crystal  space group  theory  net magnetic moment μ [μB per atom]
Yb4Bi3  I-43d  r2SCAN+rVV10  0.1
Ba3MnSb2O9  C2/c  r2SCAN+U  0.0
Ba2NpSe2S2  I4/mmm  r2SCAN+rVV10  0.0
Nb2Co3Pt4  C2/m  r²SCAN  0.6
Ra2Rh3O8  P-1  r²SCAN  0.0
ZrTaFe2  Fm-3m  r²SCAN  0.0
Y2ScAgC  P4/mmm  r²SCAN  0.1
Cs4RuO4  C2/m  r2SCAN+rVV10  0.0
Ba2Zn5In3  P-4m2  r²SCAN  0.1
Am(CO3)F  P-62m  r²SCAN  0.3
CaLa6Mg  C2/m  r²SCAN  0.0
Ba2LaRh  P4/nmm  r²SCAN  0.0
FeRuIrSi  F-43m  r²SCAN  1.1
EuZnPH  P63mc  r²SCAN  1.7
Ti4Pt5Al  P4/mmm  r²SCAN  0.0
LuCu2O4  I41/a  r²SCAN  0.0
PaPuP2  R-3m  r²SCAN  1.2
Zr2MnSi2  C2/m  r²SCAN  0.0
C2H7MnO8P  P21/c  r2SCAN+U+rVV10  0.0
Rb4Ce3MnS8  R-3m  r2SCAN+rVV10  0.4
LiYMo3O8  P3m1  r2SCAN+U  0.0
NbNi8  I4/mmm  r²SCAN  0.3
Ba3Co2RuO9  Cm  r2SCAN+U  0.0
Sc2TiMnSi2  P-4m2  r²SCAN  0.2
ScMn2Ge2  I4/mmm  r²SCAN  0.0
Li6FeO6  R-3  r2SCAN+U  0.3
Fe5Ni6Pd  Cmmm  r²SCAN  1.6
C20H22CuO4  P-1  r2SCAN+rVV10  0.0
Tl2La2PaS6  C2/m  r2SCAN+rVV10  0.1
HgPu2F7  P-1  r2SCAN+U  0.9
ZnCoP2O7  P21/c  r2SCAN+U  0.0
C28H22CuN4O6  P-1  r2SCAN+rVV10  0.0